Within DFT (r2SCAN), C on Si's site with added H near the interface of nitrided SiO2 on 4H-SiC(11-20) (Δz = 6.8 Å into 4H-SiC from interface 1) (remark: one site in one model; shallow levels aren't counted; the passivant doesn't stay bonded at the defect) is found to have a stable charge with the Fermi level at the VBM of 4H-SiC of 1 e and a stable charge with the Fermi level at the CBM of 4H-SiC of -1 e.